{"compound": "the aqueous conversion of [AlF3(H2O)3] (octahedral, singlet) to [AlF3(H2O)2] (trigonal bipyramidal, singlet)", "system": "balanced by liquid water", "method": "LC-ωPBE-D3(BJ)/SMD//B3LYP-D4 with no outer waters", "remark": "not checked against measurements", "ΔG°(25 °C) [kJ/mol]": -0.5}
{"compound": "aqueous conversion of [TaF3(OH)2(H2O)] (octahedral, singlet) to [TaOF3(H2O)2] (octahedral, singlet)", "system": "mass-balanced with liquid-phase water", "method": "PBE0-D3(BJ)/SMD//B3LYP-D4 with no outer waters", "remark": "not checked against measurements", "ΔG°(25 °C) [kJ/mol]": 2.4}
{"compound": "aqueous conversion of [VOCl2(OH)(H2O)2] (distorted octahedral, singlet) to [VOCl2(OH)] (tetrahedral, singlet)", "system": "mass-balanced with liquid-phase water", "method": "PBE0-D3(BJ)/SMD//B3LYP-D4 with no outer waters", "remark": "not checked against measurements", "ΔG°(25 °C) [kJ/mol]": -12.3}
{"compound": "aqueous conversion of [Cu(C4H5O6)(H2O)5]⁺ (octahedral, doublet, ligand bound by 1 carboxyl O, protonated at alcohol O ×2 and carboxyl O) to [Cu(C4H5O6)(H2O)3]⁺ (octahedral, doublet, ligand bound by 2 alcohol OH and 1 carboxyl O, protonated at carboxyl O and coordinated alcohol O ×2)", "system": "balanced by liquid water; ligand, in any protonation state: L-tartrate", "method": "r²SCAN-D4/SMD//B3LYP-D4 with no outer waters", "remark": "not checked against measurements", "ΔG°(25 °C) [kJ/mol]": 11.3}